Simulation summary

DFT (r2SCAN) predicts that Cs3As2F9 (P-3m1) has an average net Bader charge per Cs atom of 0.94 e, an average net Bader charge per As atom of 2.05 e and an average net Bader charge per F atom of -0.77 e.

DFT (r2SCAN) gives InNb₆Te₈ (P6̄) a plasma frequency of 1.95 eV, an rms Fermi velocity ⟨v_F²⟩^(1/2) of 3.19 ×10⁵ m/s, a resistivity–mean free path product (ρλ) of 44.3 ×10⁻¹⁶ Ω m², a plasma frequency along the direction where it is lowest of 0.45 eV, a plasma frequency along the direction where it is highest of 3.32 eV and a figure of merit ρλ along the optimal transport axis of 15.6 ×10⁻¹⁶ Ω m².

hybrid DFT (HSE06) predicts that Ga₂O₃ (R3̄) has a calculated minimum direct band gap of 4.85 eV and a calculated Eg^SOC of 4.61 eV. Experimentally, Ga2O3 (β, C2/m) has a smallest direct gap of 4.9 eV (ARPES). Experimentally, Ga2O3 (β, monoclinic) has a band gap of 4.6 eV (direct, approximate).

DFT (r2SCAN) predicts that TaFe₄ (I4/m) has a Ta 5d electron count per atom (filled states) of 4.2, a centroid of the occupied Ta 5d PDOS (EF = 0) of -2.74 eV, a Fe 3d electron count per atom (filled states) of 6.8 and a centroid of the occupied Fe 3d PDOS (EF = 0) of -2.31 eV.